compound & system & functional & remark & result \\
\hline
gas-phase reaction HfCp(NMe2)3 + H2O → HfCp(NMe2)2(OH) + HNMe2 & - & ωB97M-V//PBE0-D3(BJ) & not checked against measurements; the reactants first form a complex; the barrier from the reactants' complex may be much higher & ΔH‡ (298 K), one step, relative to separated reactants -12.2 kJ/mol; ΔG‡ (298 K, 1 bar), one step, relative to separated reactants 40 kJ/mol; ΔG‡ (500 K, 1 bar), one step, relative to separated reactants 75 kJ/mol; ΔG‡ (700 K, 1 bar), one step, relative to separated reactants 109 kJ/mol \\
the gas-phase abstraction Ga(C2H5)3 + OH → Ga(C2H4)(C2H5)2 + H2O & - & r2SCAN-D4//ωB97X-D3(BJ) & the same calculation in ωB97M-V missed its lab check on activation energies; the saddle lies below the separated products & H(TS) − H(separated reactants) at 298 K on the doublet (S = 1/2) surface -147.3 kJ/mol \\
abstraction BBr$_{3}$(g) + CH$_{3}$(g) → BBr$_{2}$(g) + CH$_{3}$Br(g) & - & PBE0-D3(BJ)//ωB97X-D3(BJ) & the same calculation in ωB97M-V missed its lab check on activation energies; the saddle lies below the separated products & H(TS) − H(separated reactants) at 298 K on the doublet (S = 1/2) surface 89.0 kJ/mol \\
gas-phase reaction Si(CH3)3(N(CH3)2) + Si(OH)(CH3)(OSiH3)2 → Si(CH3)(OSiH3)2(OSi(CH3)3) + HN(CH3)2 & second reactant: a molecular model of a silanol beside a methyl; surface modeled: a low-k organosilicate & r2SCAN-D4//ωB97X-D3(BJ) & not checked against measurements; part of the path wasn't followed, so the barrier may be higher & enthalpy of activation at 298 K (singlet pathway, from separated reactants) 23.7 kJ/mol \\
gas-phase reaction TaF5 + H2S → TaF4(SH) + HF & - & PBE0-D3(BJ) & not checked against measurements; the saddle lies below the separated products; the barrier from the reactants' complex may be much higher & ΔH‡ (298 K), one step, relative to separated reactants 27.8 kJ/mol; Eyring activation entropy of one step at 298 K and 1 bar, with separated reactants as reference -146 J/(mol K) \\
the gas-phase reaction Si(CH3)3(OC(CF3)(CHC(CF3)(O))) → Si(CH3)3(OH) + CF3CCC(CF3)O & - & RPBE//PBE0-D3(BJ) & the same calculation in ωB97M-V missed its lab check on main-group barriers & activation enthalpy of an individual reaction step at 298 K 281.2 kJ/mol \\
gas-phase abstraction Ru(chd)(CO)3 + CH3 → Ru(cyclo[CH2CHCHCHCHCH])(CO)3 + CH4 & chd: 1,3-cyclohexadiene & r2SCAN-D4//ωB97X-D3(BJ) & the same calculation in ωB97M-V missed its lab check on activation energies & H(TS) − H(separated reactants) at 298 K on the doublet (S = 1/2) surface 15.2 kJ/mol \\
protonolysis channel of the gas-phase MoCl4 + (CH3)2NNH2 reaction leading to Mo(CH3N(CH3)NH)Cl3 + HCl & - & ωB97M-V//ωB97X-D3(BJ) & this method missed its lab check on activation energies; the saddle lies below the separated products & 298 K activation enthalpy for the triplet channel measured from the separated-reactant asymptote -34.0 kJ/mol \\
the gas-phase ligand exchange Si(CH3)3(N(CH3)2) + BH3 → SiH(CH3)3 + BH2N(CH3)2 & - & r2SCAN-D4//ωB97X-D3(BJ) & not checked against measurements & enthalpy of activation at 298 K (singlet pathway, from separated reactants) -45.8 kJ/mol \\
the gas-phase ligand exchange RhCl3 + Si2H6 → RhHCl2 + SiH3SiH2Cl & - & r2SCAN-D4//ωB97X-D3(BJ) & not checked against measurements; a ground state's spin is unsure & 298 K activation enthalpy for the triplet channel measured from the separated-reactant asymptote -78.8 kJ/mol \\
gas-phase conversion of TiF$_{4}$ to Ti(SiH$_{3}$)F$_{3}$ via silylation by SiH$_{4}$ with release of HF & - & ωB97M-V//ωB97X-D3(BJ) & not checked against measurements & enthalpy of activation at 298 K (singlet pathway, from separated reactants) 210.2 kJ/mol \\
the gas-phase reaction W(NEtMe)6 → W(NHMe)(NEtMe)5 + C2H4 & - & ωB97M(2)//PBE0-D3(BJ) & not checked against measurements & single-step barrier height in enthalpy at 298 K 277.5 kJ/mol \\
the gas-phase reaction ScCp3 + NH3 → ScCp2(NH2) + CpH & - & ωB97M-V//PBE0-D3(BJ) & not checked against measurements; the barrier from the reactants' complex may be much higher & ΔH‡ (298 K), one step, relative to separated reactants 29.2 kJ/mol; ΔG‡ (298 K, 1 bar), one step, relative to separated reactants 72 kJ/mol; ΔG‡ (500 K, 1 bar), one step, relative to separated reactants 102 kJ/mol; ΔG‡ (700 K, 1 bar), one step, relative to separated reactants 131 kJ/mol \\
gas-phase reaction GaH2(vinyl) → GaH3 + C2H2 & - & ωB97M(2)//PBE0-D3(BJ) & not checked against measurements & single-step barrier height in enthalpy at 298 K 205.1 kJ/mol \\
the gas-phase addition MoOCl4 + CH3OH → Mo(CH3O)(OH)Cl4 & - & PW6B95-D3(BJ)//ωB97X-D3(BJ) (ωB97X-V for some structures) & not checked against measurements & enthalpy of activation at 298 K (singlet pathway, from separated reactants) 84.4 kJ/mol \\
gas-phase reaction Se(NEtMe)2 → SeH(NEtMe) + MeN=CHMe & - & PBE0-D3(BJ) & not checked against measurements & single-step barrier height in enthalpy at 298 K 173.6 kJ/mol; activation entropy ΔS‡ at T = 298 K and p = 1 bar for a single step 1 J/(mol K) \\
gas-phase reaction Bi(OiPr)3 → BiH(OiPr)2 + Me2CO & - & PBE0-D3(BJ) & not checked against measurements & single-step barrier height in enthalpy at 298 K 139.3 kJ/mol; activation entropy ΔS‡ at T = 298 K and p = 1 bar for a single step 7 J/(mol K) \\
gas-phase ligand exchange between MoO$_{2}$F$_{2}$ and Zn(C$_{2}$H$_{5}$)$_{2}$ to form MoO$_{2}$(C$_{2}$H$_{5}$)F and Zn(C$_{2}$H$_{5}$)F & - & PBE0-D3(BJ)//ωB97X-D3(BJ) & not checked against measurements; the saddle lies below the separated products; a lower saddle may exist & enthalpy of activation at 298 K (singlet pathway, from separated reactants) -7.5 kJ/mol \\
gas-phase abstraction Rh(Me-amd)(CO)2 + H → Rh(CH3NC(CH3)NCH2)(CO)2 + H2 & Me-amd: N,N'-dimethylacetamidinate & PW6B95-D3(BJ)//ωB97X-D3(BJ) & the same calculation in ωB97M-V missed its lab check on activation energies & H(TS) − H(separated reactants) at 298 K on the doublet (S = 1/2) surface 0.0 kJ/mol \\
the gas-phase reaction Ir(hfac)(C2H4)2 + H2 → IrH(C2H4)2 + Hhfac & hfac: hexafluoroacetylacetonato & ωB97M-V//PBE0-D3(BJ) & not checked against measurements; the saddle lies below the separated products; oxidative addition wasn't searched & ΔH‡ (298 K), one step, relative to separated reactants 109.5 kJ/mol; ΔG‡ (298 K, 1 bar), one step, relative to separated reactants 140 kJ/mol; ΔG‡ (500 K, 1 bar), one step, relative to separated reactants 162 kJ/mol; ΔG‡ (700 K, 1 bar), one step, relative to separated reactants 185 kJ/mol \\
the gas-phase reaction Zn(C2H5)(acac) → ZnH(acac) + C2H4 & acac: acetylacetonate & r2SCAN+rVV10//PBE0-D3(BJ) & the same calculation in ωB97M-V missed its lab check on main-group barriers & activation enthalpy of an individual reaction step at 298 K 181.6 kJ/mol \\
gas-phase reaction LaCp3 + NH3 → LaCp2(NH2) + CpH & - & PBE0-D3(BJ) & not checked against measurements; the saddle lies below the separated products; the barrier from the reactants' complex may be much higher & ΔH‡ (298 K), one step, relative to separated reactants 82.8 kJ/mol; Eyring activation entropy of one step at 298 K and 1 bar, with separated reactants as reference -133 J/(mol K) \\
gas-phase ligand exchange between BBr$_{3}$ and Al(CH$_{3}$)$_{3}$ to form BBr$_{2}$CH$_{3}$ and Al(CH$_{3}$)$_{2}$Br & - & CCSD(T)//ωB97X-D3(BJ) & not checked against measurements; its basis overbinds saddles with such heavy atoms, so the barrier is probably too low & enthalpy of activation at 298 K (singlet pathway, from separated reactants) 2.1 kJ/mol \\
gas-phase oxidative addition Ru(dmbd)(CO)2 + CH3OH → RuH(CH3O)(dmbd)(CO)2 & dmbd: 2,3-dimethylbutadiene & PBE0-D3(BJ)//ωB97X-D3(BJ) & the same calculation in ωB97M-V missed its lab check on activation energies; part of the path wasn't followed, so the barrier may be higher & enthalpy of activation at 298 K (singlet pathway, from separated reactants) 83.5 kJ/mol \\